The reaction O-H* + RuCpEt(CO)2 → O-Ru(C5H5)(CO)2* + C2H6 (RuCpEt(CO)2 = dicarbonyl(cyclopentadienyl)(ethyl)ruthenium) at a full inhibitor layer of acetic acid (bound by AcOH + OH* → C2H3O2* + H2O; 3.4 per nm²), less one molecule per cell, on a-SiO2 with a surface OH coverage of 4.1 per nm² (in-plane cell area 1.45 nm²) was studied in r2SCAN+rVV10 (remark: one patch of a glass that a learned potential made; the slab has a lower form), where its transition-state Bader charge of the reacting O atom equals -1.56 e, its transition-state Bader charge of the reacting H atom equals 0.37 e, its transition-state Bader charge of the reacting Ru atom equals 0.91 e and its transition-state Bader charge of the reacting C atom equals -0.28 e. The reaction Ru(tmm)(CO)3 → Ru(tmm)(CO)2* + CO (Ru(tmm)(CO)3 = tricarbonyl(trimethylenemethane)ruthenium) at a full inhibitor layer of (dimethylamino)trimethylsilane (bound by SiMe3(NMe2) → SiC3H9* + C2H6N*; 0.8 per nm²) on bare amorphous HfO2 surface (in-plane cell area 1.19 nm²) was studied in r2SCAN+rVV10 (remark: one patch of a glass that a learned potential made), where its transition-state Bader charge of the reacting O atom equals -1.29 e, its transition-state Bader charge of the reacting Ru atom equals 0.86 e and its transition-state Bader charge of the reacting C atom equals 1.05 e. Within r2SCAN+rVV10, the reaction O-H* + MoO2Cl2 → O-MoO2Cl* + HCl at a full inhibitor layer of octylphosphonic acid (bound by OctPO3H2 → OctPO3H2*; 4.5 per nm²) on a-Al2O3 with a surface OH coverage of 7.2 per nm² (in-plane cell area 1.11 nm²) (remark: an unconfirmed saddle; one patch of a glass that a learned potential made; the reference layer relaxed to a lower form; the slab has a lower form) is found to have a transition-state Bader charge of the reacting O atom of -1.38 e, a transition-state Bader charge of the reacting H atom of 0.46 e, a transition-state Bader charge of the reacting Mo atom of 2.63 e and a transition-state Bader charge of the reacting Cl atom of -0.54 e. The reaction O-[C5H13O2Si]* + MoCl5 → O-MoCl4* + [C5H13O2Si]Cl* at a full inhibitor layer of trimethoxy(propyl)silane (bound by Si(nPr)(OMe)3 + H* → SiC5H13O2* + CH4O; 2.3 per nm²), less one molecule per cell, on hydroxylated m-ZrO2(-111) slab carrying 4.5 bridging OH per nm² (in-plane cell area 1.33 nm²) was studied in r2SCAN+rVV10 (remark: an unconfirmed saddle; other bonds change too), where its transition-state Bader charge of the reacting O atom equals -1.09 e, its transition-state Bader charge of the reacting Si atom equals 3.16 e, its transition-state Bader charge of the reacting Mo atom equals 2.23 e and its transition-state Bader charge of the reacting Cl atom equals -0.67 e. Within r2SCAN+rVV10, the reaction [CH3O3S]* + Mo(CO)6 → [CH3O3S]Mo(CO)5* + CO at a full inhibitor layer of methanesulfonic acid (bound by MeSO3H → CH3SO3* + ½ H2; 5.6 per nm²) on bare TiN(100) (1.78 nm² cell) is found to have a transition-state Bader charge of the reacting O atom of -1.40 e, a transition-state Bader charge of the reacting Mo atom of 1.41 e and a transition-state Bader charge of the reacting C atom of 1.18 e. The reaction Mo(CO)5* + H2 → Mo(CO)5(H2) (which leaves the surface) on wurtzite CoO(0001) with 5.7 bridging OH per nm² (a model of cobalt's native oxide), carrying the product of Mo(CO)6 → Mo(CO)5* + CO (in-plane cell area 1.40 nm²) was studied in r2SCAN+rVV10, where its transition-state Bader charge of the reacting O atom equals -1.24 e and its transition-state Bader charge of the reacting Mo atom equals 1.42 e. Within r2SCAN+rVV10, the reaction C5H13O2Si* + H* → C3H8 + C2H6O2Si* at a full inhibitor layer of trimethoxy(propyl)silane (bound by Si(nPr)(OMe)3 + H* → SiC5H13O2* + CH4O; 2.0 per nm²) on amorphous WO3 with 4.1 OH per nm² (a model of tungsten's native oxide) (1.46 nm² cell) (remark: one patch of a glass that a learned potential made) is found to have a transition-state Bader charge of the reacting O atom of -1.18 e, a transition-state Bader charge of the reacting H atom of 0.38 e, a transition-state Bader charge of the reacting Si atom of 3.24 e and a transition-state Bader charge of the reacting C atom of -0.77 e. The reaction O-H* + MoO2Cl2 → O-MoO2Cl* + HCl on hydroxylated rutile SnO2(110), with 4.7 terminal OH and 4.7 bridging OH per nm² (1.29 nm² cell) was studied in r2SCAN+rVV10 (remark: sensitive to the slab's thickness), where its transition-state Bader charge of the reacting O atom equals -1.19 e, its transition-state Bader charge of the reacting H atom equals 0.47 e, its transition-state Bader charge of the reacting Mo atom equals 2.64 e and its transition-state Bader charge of the reacting Cl atom equals -0.51 e. The reaction MeSO3H → O3SMe* + H* (by O-H scission; MeSO3H = methanesulfonic acid) on clean Ru(0001) (in-plane cell area 1.01 nm²) was studied in r2SCAN+rVV10, where its transition-state Bader charge of the reacting O atom equals -1.29 e and its transition-state Bader charge of the reacting H atom equals 0.35 e.